Within PBEsol, Ag$_5$Se$_2$S (100) [Imm2] (6.6 Å thick film) is found to have a calculated band gap of 0.00 eV. Within LAK, a Re-for-vanadium substitution (Re$_{V}$) in α-V$_2$Zn$_3$O$_8$ (substituted fraction x = 1/4) (remark: doubtful: it includes the strain energy of another functional's geometry) is found to have a substitution energy of 4.42 eV. Within LDA, Al$_3$CoTi$_4$ (010) [Cm] (6.0 Å thick film) (remark: doubtful: the cells may differ in a second way, such as a distortion that only some of them made, so their differences needn't come from the stated change) is found to have a work function of 3.73 eV. WTa (010) [P-1] (10.5 Å thick film) was studied in LDA, where its density of states within about 0.2 eV of the Fermi level equals 0.818 states/eV per atom.